Relaxed structures from a DFT study of these cases:
- an O vacancy with added H and F near the interface of SiO2 on Si0.75Ge0.25(001) strained to Si
- an O vacancy near the interface of SiO2 on Si0.75Ge0.25(001) strained to Si

They can include metastable forms and reference structures, such as a clean host or a free molecule. Learned potentials proposed many of the starting structures, and made any amorphous part.

A periodic cell (FGe20H7O68Si113, charge +1, net moment 1 μB), relaxed in r2SCAN:
209
Lattice="10.8886 0 0 0 10.8886 0 0.5327 0.1803 30.2467" pbc="T T T"
O 8.326 2.71 0.243
O 2.81 8.197 0.15
Si 4.396 4.12 0.634
Si 1.653 7.104 0.592
Si 3.929 9.32 0.624
Si 1.274 1.281 0.709
Si 7.446 7.375 0.743
Si 9.134 9.103 0.729
Si 7.246 1.571 0.759
Si 9.443 3.779 0.827
Si 2.805 5.415 1.841
Si 5.575 8.198 1.928
Si 2.818 0.037 1.964
Si 5.675 2.771 2.047
Si 8.315 5.522 1.952
Si 0.085 8.203 1.955
Si 8.285 10.847 2.082
Si 0.043 2.61 2.174
Si 4.199 6.773 3.248
Si 4.206 1.401 3.311
Si 1.495 4.07 3.31
Si 1.461 9.55 3.332
Si 6.994 4.149 3.386
Si 9.691 6.803 3.361
Si 6.845 9.545 3.391
Si 9.606 1.272 3.507
Si 2.86 8.164 4.639
Si 2.867 2.755 4.697
Ge 0.127 5.404 4.744
Ge 5.524 5.44 4.731
Si 8.287 8.181 4.694
Si 8.3 2.747 4.766
Ge 0.114 10.813 4.829
Ge 5.493 10.899 4.766
Ge 1.509 1.389 6.135
Si 4.181 4.07 6.142
Ge 1.524 6.823 6.111
Ge 6.935 6.833 6.13
Si 4.143 9.491 6.123
Ge 6.912 1.393 6.151
Si 9.651 4.051 6.162
Si 9.599 9.467 6.176
Si 5.531 2.736 7.527
Si 11 2.715 7.541
Si 2.852 5.433 7.523
Si 8.291 5.419 7.503
Si 10.992 8.138 7.513
Si 5.53 8.183 7.51
Si 2.831 10.861 7.512
Si 8.27 10.871 7.522
Si 4.166 1.365 8.855
Si 9.608 1.357 8.884
Si 1.498 4.055 8.88
Si 6.935 4.06 8.867
Si 4.189 6.817 8.886
Si 9.64 6.777 8.866
Si 1.465 9.499 8.864
Si 6.905 9.517 8.881
Ge 5.549 5.402 10.247
Si 8.275 8.133 10.208
Ge 10.951 10.833 10.247
Ge 5.511 10.895 10.248
Si 2.85 2.711 10.255
Si 8.284 2.737 10.272
Ge 10.99 5.39 10.259
Si 2.842 8.19 10.255
Ge 1.468 1.337 11.637
Si 9.575 9.454 11.625
Ge 6.873 1.407 11.681
Si 4.197 4.046 11.662
Si 9.64 4.05 11.692
Ge 1.499 6.789 11.657
Ge 6.955 6.769 11.662
Si 4.162 9.55 11.664
Si 11.002 2.691 13.032
Si 2.902 5.417 13.038
Si 10.919 8.094 12.998
Si 5.559 8.196 12.958
Si 8.221 10.826 12.958
Si 5.518 2.782 13.14
Si 8.319 5.401 13.093
Si 2.812 10.875 13.075
Si 9.578 1.273 14.267
Si 4.263 6.859 14.347
Si 1.405 9.414 14.311
Si 1.534 4.047 14.367
Si 6.92 9.463 14.36
Si 4.093 1.422 14.453
Si 6.967 4.1 14.517
Si 9.625 6.796 14.494
Ge 5.201 10.564 15.492
Si 10.919 10.773 15.58
Si 8.325 2.593 15.745
Si 2.778 8.088 15.68
Ge 11.022 5.329 15.793
Ge 5.829 5.81 15.832
Si 8.302 8.25 15.825
Si 2.966 2.934 15.895
O 1.074 0.947 16.284
Si 4.404 4.41 16.927
Si 10.019 3.587 17.018
Si 1.697 6.55 17.05
H 6.123 0.638 17.086
Si 3.848 9.536 17.114
Si 9.497 9.768 17.114
Si 7.451 1.23 17.449
O 2.293 2.694 17.429
Si 0.799 2.024 17.47
Ge 6.961 7.254 17.533
F 3.029 5.515 17.639
H 2.932 10.523 17.746
O 8.483 10.896 17.764
O 5.158 3.781 18.203
H 9.588 4.017 18.36
O 10.142 8.947 18.378
O 1.166 7.109 18.469
Si 5.323 8.607 18.619
O 0.368 1.201 18.789
O 7.159 2.108 18.788
Si 6.41 3.473 19.211
O 7.529 4.633 19.221
O 9.625 6.47 19.244
Si 10.714 7.676 19.205
O 5.91 9.92 19.423
Si 8.033 6.16 19.457
O 4.758 7.566 19.764
Si 10.949 1.261 20.38
O 5.736 3.324 20.643
O 9.361 1.176 20.725
O 11.154 8.184 20.666
O 0.65 2.666 20.882
Si 5.652 10.469 20.939
O 4.724 0.895 20.976
O 7.777 6.471 21.034
O 0.756 10.825 21.019
O 3.211 2.971 21.313
Si 4.555 7.729 21.379
Si 4.7 2.427 21.502
O 7.077 10.868 21.55
O 1.595 5.022 21.622
Si 10.997 9.472 21.645
O 3.037 7.311 21.727
O 4.899 9.275 21.744
Si 8.626 0.246 21.847
Si 1.735 3.402 21.822
O 9.405 9.713 21.855
O 5.522 6.751 22.21
Si 7.017 6.197 22.456
Si 2.341 6.11 22.565
O 7 4.626 22.874
O 5.242 2.574 23.016
O 0.825 9.188 23.049
O 8.745 0.962 23.277
O 1.408 2.908 23.317
O 3.49 5.274 23.341
O 1.355 6.714 23.681
O 7.674 7.044 23.66
Si 6.236 3.558 23.846
H 1.871 3.289 24.073
Si 0.676 8.078 24.217
O 10.024 7.762 24.48
Si 8.1 1.23 24.731
O 7.251 2.61 24.665
O 5.359 4.41 24.905
Si 3.924 5.145 24.888
Si 8.59 7.265 24.977
O 7.176 10.838 25.147
O 2.753 4.218 25.531
O 4.03 6.602 25.563
O 1.356 8.614 25.557
O 9.331 1.443 25.752
O 8.717 5.848 25.765
O 7.997 8.426 25.943
O 5.461 8.835 25.931
H 2.816 10.62 26.071
Si 6.888 9.59 26.157
O 0.756 2.711 26.374
Si 4.553 7.686 26.652
Si 2.153 9.463 26.682
Si 2.03 3.59 26.837
Si 10.16 2.253 26.872
O 9.356 3.626 27.209
Si 8.962 5.203 27.233
O 3.275 8.444 27.298
O 3.102 2.638 27.574
O 5.268 4.177 27.653
O 6.913 10.214 27.654
O 1.62 4.814 27.797
O 5.41 6.855 27.757
O 1.109 9.989 27.801
O 10.169 6.048 27.938
O 5.357 1.471 27.968
O 10.357 1.215 28.106
O 7.594 5.358 28.069
Si 4.553 2.842 28.251
Si 6.012 5.462 28.333
Si 6.137 0.26 28.722
Si 0.575 5.548 28.783
Si 11.015 10.787 28.806
O 9.902 9.759 29.398
O 1.376 6.752 29.504
O 5.088 10.218 29.536
H 7.694 7.324 29.555
O 7.208 0.959 29.7
O 4.403 3.133 29.839
O 10.924 4.463 29.846
O 5.749 5.383 29.939
H 2.331 2.397 29.959
O 0.928 0.35 30.131

A periodic cell (FGe20H7O68Si113, charge +2), relaxed in r2SCAN:
209
Lattice="10.8886 0 0 0 10.8886 0 0.5327 0.1803 30.2467" pbc="T T T"
O 8.328 2.712 0.246
O 2.811 8.199 0.153
Si 4.396 4.119 0.63
Si 1.653 7.105 0.586
Si 3.931 9.322 0.621
Si 1.274 1.282 0.705
Si 7.446 7.377 0.744
Si 9.134 9.103 0.732
Si 7.248 1.571 0.754
Si 9.444 3.781 0.826
Si 2.806 5.418 1.838
Si 5.577 8.203 1.929
Si 2.821 0.041 1.961
Si 5.678 2.772 2.044
Si 8.316 5.526 1.952
Si 0.088 8.205 1.953
Si 8.287 10.849 2.082
Si 0.046 2.613 2.173
Si 4.199 6.776 3.244
Si 4.21 1.405 3.31
Si 1.498 4.075 3.308
Si 1.464 9.554 3.328
Si 6.997 4.152 3.383
Si 9.694 6.806 3.359
Si 6.847 9.55 3.391
Si 9.609 1.276 3.504
Si 2.864 8.17 4.635
Si 2.871 2.76 4.693
Ge 0.131 5.41 4.743
Ge 5.527 5.445 4.726
Si 8.291 8.186 4.691
Si 8.306 2.754 4.762
Ge 0.117 10.817 4.825
Ge 5.499 10.907 4.769
Ge 1.513 1.393 6.129
Si 4.185 4.075 6.138
Ge 1.528 6.831 6.108
Ge 6.938 6.838 6.124
Si 4.146 9.496 6.12
Ge 6.921 1.404 6.152
Si 9.656 4.057 6.161
Si 9.603 9.473 6.172
Si 5.54 2.749 7.527
Si 11.007 2.72 7.536
Si 2.858 5.44 7.518
Si 8.295 5.427 7.499
Si 10.996 8.146 7.509
Si 5.535 8.188 7.505
Si 2.834 10.868 7.508
Si 8.28 10.88 7.521
Si 4.174 1.373 8.847
Si 9.622 1.365 8.888
Si 1.504 4.062 8.874
Si 6.941 4.076 8.873
Si 4.194 6.823 8.883
Si 9.643 6.785 8.861
Si 1.468 9.507 8.862
Si 6.909 9.525 8.872
Si 2.869 2.725 10.246
Si 2.84 8.19 10.247
Si 8.285 8.152 10.2
Ge 5.516 10.902 10.242
Si 8.293 2.745 10.268
Ge 5.557 5.424 10.258
Ge 10.992 5.395 10.253
Ge 10.969 10.844 10.26
Ge 1.498 1.358 11.639
Si 9.581 9.465 11.627
Si 4.162 9.553 11.649
Ge 6.88 1.413 11.672
Si 4.206 4.057 11.664
Si 9.646 4.057 11.688
Ge 1.5 6.791 11.65
Ge 6.967 6.804 11.667
Si 11.02 2.702 13.029
Si 2.898 5.42 13.034
Si 10.919 8.095 12.991
Si 5.546 8.21 12.964
Si 8.218 10.835 12.961
Si 5.53 2.779 13.134
Si 8.323 5.416 13.088
Si 2.816 10.869 13.074
Si 9.605 1.268 14.252
Si 4.261 6.854 14.343
Si 1.397 9.418 14.305
Si 1.539 4.053 14.374
Si 6.923 9.474 14.383
Si 4.108 1.43 14.473
Si 6.954 4.127 14.506
Si 9.624 6.804 14.487
Si 10.926 10.772 15.591
Si 8.393 2.663 15.696
Si 2.787 8.107 15.664
Ge 5.307 10.673 15.665
Ge 11.037 5.359 15.788
Ge 5.817 5.814 15.843
Si 8.291 8.23 15.836
Si 2.962 2.936 15.915
O 1.081 0.942 16.296
H 6.162 0.67 16.832
Si 4.373 4.441 16.945
Si 10.063 3.612 17.033
Si 1.696 6.59 17.059
Si 3.848 9.529 17.147
Si 9.493 9.747 17.109
Si 7.546 1.288 17.356
Si 0.809 2.014 17.488
O 2.304 2.681 17.45
F 3.017 5.54 17.642
Ge 6.959 7.229 17.552
O 8.441 10.886 17.717
H 2.919 10.513 17.763
O 5.092 3.849 18.256
H 9.593 4.019 18.367
O 10.099 8.945 18.396
O 1.149 7.143 18.469
Si 5.326 8.585 18.646
O 7.005 2.061 18.656
O 0.338 1.189 18.786
Si 6.366 3.457 19.197
O 7.537 4.568 19.188
O 9.616 6.447 19.231
Si 10.687 7.673 19.221
O 5.888 9.916 19.426
Si 8.031 6.103 19.459
O 4.752 7.544 19.773
Si 10.94 1.254 20.389
O 5.773 3.246 20.648
O 9.347 1.18 20.72
O 11.119 8.174 20.68
O 0.663 2.655 20.868
O 4.686 0.865 20.998
O 7.765 6.404 21.026
Si 5.638 10.457 20.955
O 0.74 10.811 21.014
O 3.224 2.988 21.282
Si 4.551 7.704 21.397
Si 4.692 2.402 21.515
O 7.065 10.88 21.535
O 1.584 5.013 21.626
O 3.03 7.297 21.73
Si 10.976 9.468 21.66
Si 1.746 3.394 21.815
O 4.91 9.247 21.754
Si 8.611 0.255 21.854
O 9.386 9.72 21.86
O 5.522 6.719 22.208
Si 7.013 6.159 22.465
Si 2.329 6.1 22.575
O 6.99 4.59 22.879
O 5.22 2.559 23.028
O 0.812 9.184 23.056
O 8.729 0.978 23.276
O 1.436 2.873 23.302
O 3.479 5.265 23.345
O 7.682 7.018 23.648
O 1.343 6.71 23.683
Si 6.219 3.537 23.864
H 1.881 3.255 24.069
Si 0.667 8.074 24.228
O 10.014 7.76 24.484
Si 8.092 1.22 24.742
O 7.227 2.59 24.687
O 5.347 4.404 24.91
Si 3.912 5.139 24.896
Si 8.584 7.248 24.978
O 7.18 10.817 25.139
O 2.743 4.207 25.531
O 4.019 6.597 25.566
O 1.352 8.61 25.563
O 9.327 1.435 25.754
O 8.715 5.831 25.761
O 7.979 8.402 25.941
O 5.448 8.832 25.931
H 2.813 10.615 26.075
Si 6.88 9.577 26.157
O 0.751 2.704 26.377
Si 4.545 7.682 26.655
Si 2.15 9.46 26.688
Si 2.025 3.581 26.842
Si 10.155 2.247 26.876
O 9.35 3.618 27.215
Si 8.959 5.195 27.235
O 3.268 8.438 27.305
O 3.101 2.633 27.577
O 5.265 4.175 27.654
O 6.912 10.209 27.65
O 1.62 4.809 27.799
O 5.407 6.852 27.756
O 1.106 9.986 27.808
O 10.167 6.043 27.935
O 5.36 1.47 27.968
O 10.351 1.211 28.113
O 7.592 5.358 28.071
Si 4.552 2.838 28.251
Si 6.01 5.461 28.332
Si 6.14 0.257 28.718
Si 0.575 5.549 28.78
Si 11.013 10.785 28.81
O 9.899 9.757 29.403
O 1.375 6.754 29.502
O 5.091 10.218 29.535
H 7.693 7.324 29.557
O 7.211 0.954 29.7
O 4.403 3.129 29.842
O 10.926 4.468 29.849
O 5.748 5.384 29.939
H 2.328 2.398 29.953
O 0.924 0.348 30.139

A periodic cell (FGe20H7O68Si113), relaxed in r2SCAN:
209
Lattice="10.8886 0 0 0 10.8886 0 0.5327 0.1803 30.2467" pbc="T T T"
O 2.817 8.2 0.149
O 8.332 2.712 0.245
Si 4.402 4.123 0.64
Si 1.66 7.107 0.599
Si 3.936 9.322 0.63
Si 1.283 1.283 0.713
Si 7.454 7.379 0.749
Si 9.142 9.106 0.736
Si 7.251 1.573 0.765
Si 9.447 3.781 0.834
Si 2.811 5.418 1.847
Si 5.583 8.201 1.933
Si 2.825 0.041 1.968
Si 8.321 5.526 1.96
Si 0.093 8.207 1.961
Si 5.681 2.774 2.051
Si 8.291 10.849 2.088
Si 0.048 2.61 2.177
Si 4.212 1.405 3.316
Si 1.501 4.071 3.315
Si 4.206 6.776 3.254
Si 1.469 9.553 3.339
Si 7.001 4.152 3.394
Si 9.699 6.806 3.368
Si 6.853 9.546 3.397
Si 9.613 1.275 3.514
Si 2.868 8.168 4.645
Si 2.873 2.757 4.704
Ge 5.532 5.444 4.74
Si 8.295 8.183 4.703
Si 8.306 2.749 4.774
Ge 0.136 5.407 4.752
Ge 0.122 10.817 4.837
Ge 5.501 10.902 4.77
Ge 1.516 1.393 6.146
Si 4.187 4.072 6.15
Ge 1.534 6.828 6.119
Ge 6.944 6.836 6.14
Si 4.152 9.496 6.13
Ge 6.917 1.395 6.158
Si 9.659 4.053 6.169
Si 9.608 9.47 6.184
Si 5.538 2.738 7.534
Si 2.86 5.438 7.532
Si 8.3 5.42 7.512
Si 11.003 8.142 7.521
Si 5.538 8.189 7.519
Si 2.842 10.866 7.521
Si 8.277 10.874 7.528
Si 11.005 2.72 7.55
Si 4.173 1.372 8.867
Si 9.613 1.359 8.891
Si 1.508 4.058 8.888
Si 6.943 4.059 8.874
Si 4.197 6.823 8.894
Si 9.65 6.78 8.872
Si 1.478 9.504 8.871
Si 6.916 9.52 8.89
Ge 5.558 5.404 10.247
Si 8.283 8.13 10.214
Ge 10.962 10.841 10.247
Si 2.848 2.711 10.267
Si 8.288 2.734 10.283
Ge 11.002 5.397 10.267
Si 2.861 8.205 10.264
Ge 5.516 10.894 10.255
Si 9.588 9.457 11.62
Ge 1.483 1.323 11.654
Ge 6.875 1.406 11.698
Si 4.202 4.055 11.661
Si 9.65 4.054 11.694
Ge 1.513 6.8 11.664
Ge 6.955 6.772 11.666
Si 4.174 9.562 11.688
Si 11.015 2.698 13.022
Si 2.919 5.43 13.047
Si 10.932 8.108 13.006
Si 5.585 8.219 12.98
Si 8.241 10.817 12.957
Si 5.509 2.797 13.148
Si 8.329 5.407 13.084
Si 2.859 10.887 13.123
Si 9.591 1.28 14.252
Si 1.424 9.422 14.32
Si 1.541 4.059 14.363
Si 4.268 6.889 14.358
Si 6.96 9.474 14.383
Si 4.094 1.484 14.492
Si 6.975 4.106 14.503
Si 9.636 6.796 14.492
Ge 4.892 10.289 15.146
Si 10.916 10.77 15.572
Si 8.299 2.568 15.719
Si 2.782 8.104 15.711
Ge 11.01 5.312 15.785
Ge 5.825 5.801 15.82
Si 8.322 8.239 15.824
Si 2.962 2.98 15.906
O 1.073 0.933 16.292
Si 9.989 3.567 16.993
Si 4.373 4.458 16.952
Si 1.671 6.558 17.038
H 6.079 0.557 17.052
Si 3.847 9.568 17.145
Si 9.488 9.771 17.11
Si 7.373 1.179 17.379
O 2.269 2.711 17.43
Si 0.783 2.027 17.454
Ge 6.952 7.249 17.514
F 3.033 5.543 17.667
O 8.463 10.898 17.741
H 2.934 10.528 17.821
O 5.112 3.848 18.252
H 9.567 4.006 18.337
O 10.127 8.969 18.397
O 1.139 7.106 18.467
Si 5.334 8.618 18.611
O 7.095 2.101 18.703
O 0.358 1.215 18.788
Si 6.394 3.463 19.187
O 7.527 4.612 19.229
O 9.605 6.472 19.24
Si 10.692 7.679 19.197
Si 8.012 6.151 19.436
O 5.945 9.904 19.452
O 4.778 7.567 19.765
Si 10.937 1.262 20.371
O 5.769 3.272 20.642
O 9.349 1.183 20.727
O 11.134 8.172 20.669
O 0.647 2.655 20.899
O 4.7 0.87 20.994
O 7.763 6.463 21.022
Si 5.654 10.459 20.952
O 0.736 10.821 21.01
O 3.221 2.978 21.293
Si 4.564 7.722 21.373
Si 4.703 2.41 21.492
O 1.593 5.015 21.624
Si 10.977 9.468 21.631
O 7.061 10.895 21.587
O 3.042 7.305 21.719
Si 8.619 0.253 21.848
Si 1.746 3.394 21.815
O 4.909 9.262 21.763
O 9.386 9.714 21.85
O 5.516 6.739 22.22
Si 7.016 6.188 22.443
Si 2.341 6.109 22.555
O 7 4.618 22.871
O 5.226 2.573 23.015
O 0.807 9.193 23.041
O 8.766 0.96 23.285
O 1.444 2.901 23.319
O 3.484 5.273 23.342
O 1.354 6.718 23.671
O 7.682 7.031 23.651
Si 6.23 3.552 23.836
H 1.913 3.291 24.065
Si 0.674 8.082 24.205
O 10.026 7.761 24.49
Si 8.105 1.23 24.728
O 7.245 2.603 24.657
O 5.359 4.407 24.901
Si 3.929 5.148 24.884
Si 8.589 7.259 24.97
O 7.184 10.836 25.149
O 2.758 4.227 25.539
O 1.365 8.621 25.541
O 4.041 6.606 25.557
O 9.329 1.452 25.757
O 8.72 5.845 25.764
O 7.99 8.418 25.938
O 5.459 8.844 25.939
H 2.823 10.62 26.078
Si 6.892 9.591 26.158
O 0.761 2.716 26.379
Si 4.555 7.687 26.652
Si 2.153 9.461 26.676
Si 2.036 3.593 26.842
Si 10.163 2.257 26.876
O 9.361 3.631 27.215
Si 8.968 5.208 27.235
O 3.271 8.438 27.295
O 3.111 2.641 27.573
O 5.279 4.177 27.653
O 6.921 10.216 27.655
O 1.626 4.814 27.806
O 5.412 6.855 27.756
O 1.103 9.984 27.791
O 10.178 6.053 27.935
O 5.363 1.471 27.97
O 10.363 1.216 28.107
O 7.6 5.366 28.07
Si 4.561 2.844 28.253
Si 6.017 5.465 28.336
Si 6.145 0.26 28.726
Si 0.579 5.553 28.789
Si 11.022 10.788 28.807
O 9.909 9.763 29.402
O 1.381 6.756 29.507
O 5.096 10.217 29.536
H 7.704 7.33 29.56
O 7.215 0.962 29.702
O 4.411 3.138 29.839
O 10.921 4.468 29.846
O 5.754 5.386 29.939
H 2.338 2.404 29.965
O 0.949 0.351 30.12

A periodic cell (FGe20H7O68Si113), relaxed in r2SCAN:
209
Lattice="10.8886 0 0 0 10.8886 0 0.5327 0.1803 30.2467" pbc="T T T"
O 8.343 2.713 0.248
O 2.83 8.199 0.153
Si 4.416 4.12 0.64
Si 1.671 7.106 0.596
Si 3.949 9.323 0.629
Si 1.295 1.283 0.709
Si 9.155 9.106 0.744
Si 7.264 1.571 0.763
Si 9.458 3.782 0.836
Si 7.466 7.381 0.753
Si 2.826 5.419 1.846
Si 5.596 8.206 1.938
Si 2.841 0.044 1.967
Si 8.336 5.528 1.96
Si 0.109 8.207 1.963
Si 5.697 2.774 2.053
Si 8.305 10.853 2.092
Si 0.064 2.612 2.177
Si 4.23 1.405 3.32
Si 1.517 4.074 3.316
Si 4.22 6.778 3.255
Si 1.485 9.557 3.337
Si 7.018 4.155 3.391
Si 9.715 6.808 3.369
Si 6.866 9.553 3.403
Si 9.63 1.279 3.515
Si 2.886 8.175 4.646
Si 2.892 2.761 4.704
Ge 5.553 5.449 4.736
Si 8.312 8.188 4.703
Si 8.328 2.76 4.772
Ge 0.153 5.414 4.753
Ge 0.141 10.823 4.835
Ge 5.522 10.913 4.783
Ge 1.536 1.397 6.145
Si 4.213 4.076 6.145
Ge 1.551 6.837 6.119
Ge 6.96 6.842 6.139
Si 4.168 9.502 6.133
Ge 6.946 1.413 6.164
Si 9.678 4.062 6.172
Si 9.626 9.478 6.181
Si 0.141 2.727 7.549
Si 5.566 2.755 7.544
Si 2.89 5.446 7.518
Si 8.318 5.43 7.515
Si 5.558 8.196 7.519
Si 11.02 8.155 7.522
Si 2.86 10.874 7.526
Si 8.308 10.889 7.529
Si 4.205 1.375 8.868
Si 9.648 1.37 8.904
Si 1.543 4.071 8.871
Si 6.966 4.082 8.896
Si 4.217 6.826 8.893
Si 9.668 6.792 8.872
Si 1.49 9.517 8.881
Si 6.933 9.542 8.879
Ge 11.038 5.404 10.244
Si 8.31 8.172 10.202
Si 2.9 2.739 10.257
Si 8.314 2.74 10.289
Ge 5.582 5.438 10.279
Si 2.864 8.194 10.258
Ge 5.545 10.904 10.269
Ge 11.002 10.864 10.286
Si 9.604 9.478 11.638
Ge 1.548 1.372 11.662
Ge 6.902 1.413 11.712
Si 4.234 4.062 11.686
Si 9.704 4.056 11.669
Ge 1.523 6.799 11.664
Ge 6.985 6.843 11.668
Si 4.186 9.542 11.668
Si 11.064 2.714 13.049
Si 2.921 5.433 13.05
Si 8.383 5.446 13.01
Si 10.947 8.114 13.002
Si 5.567 8.217 13.011
Si 8.235 10.816 12.996
Si 2.874 10.888 13.092
Si 5.542 2.783 13.17
Si 9.629 1.28 14.253
Si 1.435 9.444 14.303
Si 1.564 4.087 14.406
Si 7.051 4.174 14.415
Si 4.264 6.859 14.385
Si 6.881 9.522 14.445
Si 4.145 1.394 14.54
Si 9.632 6.81 14.467
Si 10.914 10.747 15.599
Si 8.376 2.661 15.665
Si 2.822 8.172 15.686
Ge 11.054 5.419 15.786
Ge 5.814 5.733 15.802
Si 8.26 8.196 15.82
Si 2.982 2.959 15.941
Ge 5.574 10.929 15.904
O 1.065 0.902 16.325
H 5.839 2.821 16.385
Si 4.884 3.897 16.808
Si 10.054 3.628 16.964
Si 1.702 6.665 17.078
Si 3.969 9.61 17.101
Si 9.404 9.755 17.097
Si 7.298 1.196 17.152
O 2.274 2.696 17.442
Si 0.785 2.031 17.457
Ge 6.93 7.138 17.529
O 8.368 10.921 17.605
F 2.829 5.686 17.672
H 3.026 10.524 17.804
H 9.612 4.03 18.309
O 5.119 3.95 18.433
O 1.036 7.343 18.389
O 6.921 1.982 18.54
O 9.905 9.018 18.479
Si 5.334 8.553 18.629
O 11.197 1.232 18.78
Si 6.414 3.365 19.215
O 9.594 6.446 19.232
Si 10.589 7.734 19.199
O 7.626 4.45 19.27
Si 8.024 6.024 19.435
O 5.926 9.851 19.469
O 4.737 7.535 19.779
Si 10.932 1.263 20.37
O 9.345 1.208 20.742
O 5.911 3.071 20.703
O 11.045 8.175 20.685
O 0.697 2.63 20.895
O 7.75 6.368 21.012
Si 5.649 10.409 20.972
O 0.719 10.808 20.994
O 4.651 0.787 21.063
O 3.29 2.992 21.262
Si 4.561 7.675 21.389
Si 4.731 2.34 21.523
O 1.606 4.986 21.631
Si 10.951 9.474 21.646
O 7.054 10.898 21.573
Si 1.806 3.368 21.798
O 3.032 7.296 21.75
O 4.956 9.195 21.803
Si 8.602 0.285 21.861
O 9.375 9.753 21.913
O 5.506 6.662 22.21
Si 7.009 6.124 22.439
Si 2.328 6.091 22.566
O 6.995 4.563 22.897
O 0.812 9.184 23.039
O 5.2 2.536 23.064
O 8.719 1.02 23.288
O 1.533 2.843 23.299
O 3.471 5.266 23.363
O 7.678 6.99 23.634
O 1.323 6.696 23.671
Si 6.208 3.522 23.872
H 1.991 3.244 24.046
Si 0.661 8.071 24.199
O 10.007 7.773 24.478
O 7.207 2.59 24.733
Si 8.087 1.231 24.751
O 5.349 4.408 24.921
Si 3.918 5.144 24.9
Si 8.58 7.239 24.953
O 7.19 10.814 25.15
O 1.351 8.597 25.544
O 2.755 4.213 25.55
O 4.023 6.6 25.577
O 9.325 1.441 25.77
O 8.737 5.831 25.755
O 7.964 8.383 25.93
O 5.443 8.844 25.954
H 2.809 10.605 26.055
Si 6.887 9.573 26.159
O 0.76 2.701 26.394
Si 4.542 7.686 26.664
Si 2.14 9.452 26.667
Si 10.159 2.251 26.885
Si 2.036 3.58 26.851
O 9.361 3.627 27.224
Si 8.973 5.205 27.23
O 3.257 8.438 27.304
O 3.115 2.632 27.586
O 5.282 4.175 27.66
O 6.931 10.205 27.655
O 1.63 4.806 27.812
O 5.401 6.856 27.77
O 1.095 9.988 27.782
O 10.181 6.048 27.938
O 5.375 1.468 27.973
O 10.354 1.216 28.124
O 7.601 5.377 28.06
Si 4.568 2.838 28.257
Si 6.02 5.465 28.335
Si 6.159 0.255 28.723
Si 0.585 5.551 28.789
Si 11.025 10.788 28.808
O 9.917 9.761 29.411
O 1.389 6.755 29.508
O 5.109 10.215 29.537
H 7.716 7.332 29.564
O 7.229 0.957 29.702
O 4.424 3.131 29.846
O 10.933 4.47 29.852
O 5.77 5.382 29.942
H 2.347 2.405 29.962
O 0.963 0.347 30.119
